Computed values

| formula | symmetry | system | functional | density of states within about 0.4 eV of the Fermi energy [states/eV per atom] |
|---|---|---|---|---|
| ordered PtGe0.5Si0.5 | Pm, #6 | neutral point defect Si_{Ge} (site 2 of 4), 32-atom cell | GGA-PBEsol | 0.259 |
| Ta4Nb2CN5 | Pm, #6 | - | WC | 0.138 |
| LiMg2Ga | Fm-3m, #225 | - | GGA-PBE | 0.187 |
| Hf2TiN3 | C2/m, #12 | - | GGA-PBE | 0.370 |